* Pb₄Zn₂Se₅Te (space group P3m1): DFT-r2SCAN hole conductivity effective mass (directional harmonic mean) 0.714 m0
* C₂₆H₂₆F₂N₂S₃ (space group P1̄): rVV10 (remark: doubtful) hole conductivity effective mass (directional harmonic mean) 2.810 m0